Simulation summary

a-InGaO (In:Ga = 1:2), Ga atom (bonded to 4 O at 1.85 to 1.91 Å), quenched, defect-free, sample ID 1 by LAK on r²SCAN geometries (remark: such values missed their lab check; a learned potential made the glass) => C_Q(⁷¹Ga) 14.7 MHz